Computed values

compound; space group; case; method; result; observed
BeZnS₂; P3m1; (0001) biaxial strain, ε = -1.5%; PBEsol on HSE06 bands + SOC; "electron mobility at 300 K (mean over directions) 86.24 cm²/(V s); electron mobility at 300 K (in the strained plane, on average) 88.63 cm²/(V s); electron mobility at 300 K (normal to the strained plane) 81.46 cm²/(V s); hole mobility at 300 K (mean over directions) 58.50 cm²/(V s); hole mobility at 300 K (in the strained plane, on average) 68.59 cm²/(V s); hole mobility at 300 K (normal to the strained plane) 38.33 cm²/(V s)"; -
ordered In₀.₅Ga₀.₅N; P-4m2; [001] axis strained uniaxially by +1.2%; PBEsol on HSE06 bands + SOC; "electron mobility at 300 K (mean over directions) 2853 cm²/(V s); electron mobility at 300 K (along the stress) 2655 cm²/(V s); electron mobility at 300 K (across the stress, on average) 2952 cm²/(V s); hole mobility at 300 K (mean over directions) 124.5 cm²/(V s); hole mobility at 300 K (along the stress) 108.7 cm²/(V s); hole mobility at 300 K (across the stress, on average) 132.3 cm²/(V s)"; -
3C-SiC; F-43m; -; PBEsol on HSE06 bands + SOC; "electron mobility at 300 K (mean over directions) 2053 cm²/(V s); electron mobility at 300 K (along the stress) 2053 cm²/(V s); electron mobility at 300 K (across the stress, on average) 2053 cm²/(V s); hole mobility at 300 K (mean over directions) 168.7 cm²/(V s); hole mobility at 300 K (along the stress) 168.7 cm²/(V s); hole mobility at 300 K (across the stress, on average) 168.7 cm²/(V s)"; electron mobility = 1000 cm²/(V s) (3C, low field), hole mobility = 50 cm²/(V s) (β (cubic))
InAlP2; P-4m2; -0.8% uniaxial strain along [110]; PBEsol on HSE06 bands + SOC; "electron mobility at 300 K (mean over directions) 339.7 cm²/(V s); electron mobility at 300 K (along the stress) 182.2 cm²/(V s); electron mobility at 300 K (across the stress, on average) 418.5 cm²/(V s); hole mobility at 300 K (mean over directions) 213.3 cm²/(V s); hole mobility at 300 K (along the stress) 245.9 cm²/(V s); hole mobility at 300 K (across the stress, on average) 197.0 cm²/(V s)"; Al0.5In0.5P (alloy, F-43m): electron mobility = 400 cm²/(V s) (1e+17 carriers per cm³, 300 K, n-type, Se-doped)